Calculated properties

Cu4Ti3 (I4/mmm), under biaxial strain of -2% in the (001) plane by r2SCAN → lowest zone-center optical phonon frequency (negative if imaginary) 118.8 cm⁻¹
Mo2AlRh (I4/mmm) by PBEsol → lowest zone-center optical phonon frequency (negative if imaginary) 148.0 cm⁻¹
Al3Ga2AgMg3 (P-62m) by HSE06 → lowest zone-center optical phonon frequency (negative if imaginary) 97.41 cm⁻¹
Zn2TaTi3 (P-3m1) by PET-MAD-S 1.6 (machine-learned potential) → lowest zone-center optical phonon frequency (negative if imaginary) 66.32 cm⁻¹